Calculated properties

According to r2SCAN with semicore states, a Ga atom (bonded to 5 O at 1.88 to 1.98 Å) in amorphous In-Ga-O with In:Ga = 3:1 (quenched structure 3, no defects) (remark: such values missed their lab check; a learned potential made the glass) has a quadrupole coupling C_Q of ⁷¹Ga of 7.8 MHz. At the LAK on r2SCAN geometries level, a Ga atom (bonded to 4 O; 3.32 Å from the defect) at an O vacancy (charge 0; the missing O was bonded to 2 In and 1 Ga; nearest metals Ga at 1.2 Å, In at 1.8 Å, In at 2.6 Å, Ga at 3.3 Å and Zn at 3.6 Å) in low-density amorphous InGaZnO4 (5.53 g/cm³) (remark: such values missed their lab check; a learned potential made the glass) shows a quadrupole coupling C_Q of ⁷¹Ga of 11.9 MHz.